DFT results

- tetragonal MoSi₂ (space group I4/mmm), Fe_Mo center: r2SCAN meta-GGA (remark: not checked against measurements; may not be converged with the cell's size) solution energy (against bulk Fe and bulk Mo) 1.74 eV
- amorphous In-Zn oxide (In:Zn = 5:1), 11 O atoms (those within 4 Å of the defect) at interstitial H (charge -1; as H on metal; nearest metals In at 1.9 Å, In at 2.0 Å, In at 2.8 Å, Zn at 3.0 Å and In at 3.2 Å): r2SCAN meta-GGA (remark: not checked against measurements; a learned potential made the glass; usually not the lowest form at this charge; includes a lasting rearrangement of the glass; without the cell's charged background, about 0.2 eV higher per unit of positive charge) mean initial-state O 1s binding-energy shift (relative to the same atoms without the defect) -0.14 eV
- GaAs (F-43m) with Pb on 3.12% of the Ga sites (6.9×10²⁰ cm⁻³), periodic array of neutral dopants, at the undoped r2SCAN lattice, no spin-orbit coupling: TASK on r2SCAN geometries (remark: not checked against measurements) theoretical mean energy of the majority-spin Pb s level in the gap (above the valence band edge) 1.32 eV, theoretical bottom of the majority-spin Pb s level in the gap (above the valence band edge) 0.98 eV, theoretical top of the majority-spin Pb s level in the gap (above the valence band edge) 1.43 eV, filling of the majority-spin Pb s level in the gap 93 %, share on Pb of the majority-spin Pb s level in the gap 27 %
- amorphous Ga-Zn oxide (Ga:Zn = 1:2), O atom (neighbours Ga at 1.92 Å (which has 5 O), Zn at 1.93 Å (4 O), Zn at 1.95 Å (4 O), Zn at 2.39 Å (5 O)), defect-free, quenched sample 1, 1 eV broadening, energy scale calibrated to ZnO's measured peak: LAK with a full core hole on r2SCAN geometries (remark: not checked against measurements; a learned potential made the glass) peak cross-section of the O K-edge absorption (1st of 3 peaks) 1.13 Mb, peak cross-section of the O K-edge absorption (2nd of 3 peaks) 0.51 Mb, peak cross-section of the O K-edge absorption (3rd of 3 peaks) 0.43 Mb